BaS₂SeZr (P4/mmm) by r2SCAN+rVV10 shifted to the HSE06 gap -> refractive index at long wavelengths 2.95, electronic permittivity 8.72, refractive index at 589 nm 3.44, birefringence at long wavelengths 0.004, birefringence at 589 nm 0.250, onset of direct absorption at 1 per μm 1.46 eV
SSn₂Te (Pmc2₁) by r2SCAN+rVV10 shifted to the HSE06 gap -> refractive index at long wavelengths 4.12, electronic permittivity 17.0, refractive index at 589 nm 5.35, birefringence at long wavelengths 0.171, birefringence at 589 nm 1.625, onset of direct absorption at 1 per μm 1.36 eV
BaCu2F6 (P21/m) by r2SCAN shifted to the HSE06 gap -> refractive index at long wavelengths 1.49, electronic permittivity 2.22, refractive index at 589 nm 1.50, birefringence at long wavelengths 0.053, birefringence at 589 nm 0.057, Abbe number 75
Br₄Li₂Ni (Cmmm) by r2SCAN+U shifted to the HSE06 gap -> refractive index at long wavelengths 1.90, electronic permittivity 3.60, refractive index at 589 nm 1.95, birefringence at long wavelengths 0.036, birefringence at 589 nm 0.043, Abbe number 25
BrF₂HgRb (P2₁/m) by r2SCAN+rVV10 shifted to the HSE06 gap -> refractive index at long wavelengths 1.71, electronic permittivity 2.93, refractive index at 589 nm 1.75, birefringence at long wavelengths 0.186, birefringence at 589 nm 0.210, Abbe number 27
FrNiPS4 (I4/mcm) by r2SCAN+rVV10 shifted to the HSE06 gap -> refractive index at long wavelengths 1.94, electronic permittivity 3.75, refractive index at 589 nm 2.00, birefringence at long wavelengths 0.304, birefringence at 589 nm 0.365, Abbe number 19
NaLi2NpCl6 (R3) by r2SCAN shifted to the HSE06 gap -> refractive index at long wavelengths 1.68, electronic permittivity 2.83, refractive index at 589 nm 1.70, birefringence at long wavelengths 0.005, birefringence at 589 nm 0.008, Abbe number 45
Cu₃SSe₃Ta (R3m) by r2SCAN shifted to the HSE06 gap -> refractive index at long wavelengths 2.58, electronic permittivity 6.65, refractive index at 589 nm 2.79, birefringence at long wavelengths 0.035, birefringence at 589 nm 0.045, onset of direct absorption at 1 per μm 3.12 eV
BiCsO₈S₂ (R-3) by r2SCAN shifted to the HSE06 gap+SOC -> refractive index at long wavelengths 1.73, electronic permittivity 2.98, refractive index at 589 nm 1.76, birefringence at long wavelengths 0.013, birefringence at 589 nm 0.015, Abbe number 30
K₂S₃Sn₂ (I2₁3) by r2SCAN+rVV10 shifted to the HSE06 gap -> refractive index at long wavelengths 2.48, electronic permittivity 6.17, refractive index at 589 nm 2.91, onset of direct absorption at 1 per μm 1.61 eV, calculated onset above band gap 0.07 eV, onset of direct absorption at 10 per μm 2.05 eV
BaSeO4 (P21/c) by r2SCAN shifted to the HSE06 gap -> refractive index at long wavelengths 1.71, electronic permittivity 2.91, refractive index at 589 nm 1.72, birefringence at long wavelengths 0.033, birefringence at 589 nm 0.034, Abbe number 58
C2H8Mn2N2Se2 (Pbca) by r2SCAN+rVV10 shifted to the HSE06 gap -> refractive index at long wavelengths 1.96, electronic permittivity 3.83, refractive index at 589 nm 2.02, birefringence at long wavelengths 0.086, birefringence at 589 nm 0.105, Abbe number 20
Ba₅O₁₀Sb₂ (Cmc2₁) by r2SCAN shifted to the HSE06 gap -> refractive index at long wavelengths 1.90, electronic permittivity 3.62, refractive index at 589 nm 1.94, birefringence at long wavelengths 0.053, birefringence at 589 nm 0.057, Abbe number 38
Rb₂S₆Sc₂Zr (C2/m) by r2SCAN+rVV10 shifted to the HSE06 gap -> refractive index at long wavelengths 2.32, electronic permittivity 5.37, refractive index at 589 nm 2.49, birefringence at long wavelengths 0.201, birefringence at 589 nm 0.289, onset of direct absorption at 1 per μm 3.21 eV
C₈H₂₄N₂O₄S (P4₂/nmc) by r2SCAN+rVV10 shifted to the HSE06 gap -> refractive index at long wavelengths 1.55, electronic permittivity 2.42, refractive index at 589 nm 1.56, birefringence at long wavelengths 0.001, birefringence at 589 nm 0.001, Abbe number 80
Be₂F₈PbRb₂ (R-3m) by r2SCAN shifted to the HSE06 gap+SOC -> refractive index at long wavelengths 1.54, electronic permittivity 2.38, refractive index at 589 nm 1.56, birefringence at long wavelengths 0.011, birefringence at 589 nm 0.011, Abbe number 56
Cl₆Cs₂Cu₂Pb (C2/m) by r2SCAN shifted to the HSE06 gap+SOC -> refractive index at long wavelengths 1.89, electronic permittivity 3.57, refractive index at 589 nm 1.98, birefringence at long wavelengths 0.069, birefringence at 589 nm 0.094, Abbe number 12
La3GdN4 (P1) by r2SCAN shifted to the HSE06 gap -> refractive index at long wavelengths 2.87, electronic permittivity 8.22, refractive index at 589 nm 3.40, birefringence at long wavelengths 0.248, birefringence at 589 nm 0.257, onset of direct absorption at 1 per μm 1.64 eV
Tl4BiCl7 (C2/m) by r2SCAN shifted to the HSE06 gap+SOC -> refractive index at long wavelengths 2.20, electronic permittivity 4.82, refractive index at 589 nm 2.49, birefringence at long wavelengths 0.150, birefringence at 589 nm 0.548, onset of direct absorption at 1 per μm 2.14 eV
Bi₂CsNaPt (Cmcm) by r2SCAN+rVV10 shifted to the HSE06 gap -> refractive index at long wavelengths 3.83, electronic permittivity 14.6, refractive index at 589 nm 3.47, birefringence at long wavelengths 0.483, birefringence at 589 nm 0.517, onset of direct absorption at 1 per μm 1.07 eV
AgScSe2 (P-3m1) by r2SCAN shifted to the HSE06 gap -> refractive index at long wavelengths 3.00, electronic permittivity 8.98, refractive index at 589 nm 3.65, birefringence at long wavelengths 0.004, birefringence at 589 nm 0.135, onset of direct absorption at 1 per μm 2.20 eV
C₇H₉NO₄S (P-1) by r2SCAN+rVV10 shifted to the HSE06 gap -> refractive index at long wavelengths 1.75, electronic permittivity 3.08, refractive index at 589 nm 1.79, birefringence at long wavelengths 0.305, birefringence at 589 nm 0.346, Abbe number 27
Cu₂MgO₈V₂ (P2₁/c) by r2SCAN shifted to the HSE06 gap -> refractive index at long wavelengths 2.08, electronic permittivity 4.32, refractive index at 589 nm 2.15, birefringence at long wavelengths 0.072, birefringence at 589 nm 0.082, Abbe number 19
quadruple perovskite CaCu₃Mn₄O₁₂ (Im-3) by r2SCAN+U shifted to the HSE06 gap -> refractive index at long wavelengths 2.76, electronic permittivity 7.64, refractive index at 589 nm 3.18, onset of direct absorption at 1 per μm 2.19 eV, calculated onset above band gap 0.90 eV, onset of direct absorption at 10 per μm 2.84 eV
CaMg5Cl12 (C2/m) by r2SCAN+rVV10 shifted to the HSE06 gap -> refractive index at long wavelengths 1.71, electronic permittivity 2.91, refractive index at 589 nm 1.73, birefringence at long wavelengths 0.026, birefringence at 589 nm 0.028, Abbe number 51
BaF₆V (P-1) by r2SCAN+U shifted to the HSE06 gap -> refractive index at long wavelengths 1.61, electronic permittivity 2.59, refractive index at 589 nm 1.63, birefringence at long wavelengths 0.049, birefringence at 589 nm 0.052, Abbe number 46
Mg2(PO4)Cl (Pna21) by r2SCAN shifted to the HSE06 gap -> refractive index at long wavelengths 1.63, electronic permittivity 2.67, refractive index at 589 nm 1.65, birefringence at long wavelengths 0.015, birefringence at 589 nm 0.015, Abbe number 70
AcF₆In (Fm-3m) by r2SCAN shifted to the HSE06 gap -> refractive index at long wavelengths 1.37, electronic permittivity 1.89, refractive index at 589 nm 1.38, Abbe number 86, onset of direct absorption at 1 per μm 8.62 eV, calculated onset above band gap 0.89 eV
Cl₆NaTi₂ (C2/m) by r2SCAN+U shifted to the HSE06 gap -> refractive index at long wavelengths 2.20, electronic permittivity 4.83, refractive index at 589 nm 1.65, birefringence at long wavelengths 0.998, birefringence at 589 nm 0.705, onset of direct absorption at 1 per μm 1.02 eV
Cs2Co2PaO6 (P21/m) by r2SCAN+U shifted to the HSE06 gap -> refractive index at long wavelengths 1.95, electronic permittivity 3.80, refractive index at 589 nm 2.03, birefringence at long wavelengths 0.190, birefringence at 589 nm 0.257, onset of direct absorption at 1 per μm 2.94 eV
AlNaTe₂ (I-42d) by r2SCAN+rVV10 shifted to the HSE06 gap -> refractive index at long wavelengths 2.37, electronic permittivity 5.61, refractive index at 589 nm 2.55, birefringence at long wavelengths 0.080, birefringence at 589 nm 0.078, Abbe number 10
Cl₆Hg₃Te₂U (P2₁/c) by r2SCAN+rVV10 shifted to the HSE06 gap -> refractive index at long wavelengths 2.08, electronic permittivity 4.32, refractive index at 589 nm 2.14, birefringence at long wavelengths 0.086, birefringence at 589 nm 0.099, Abbe number 23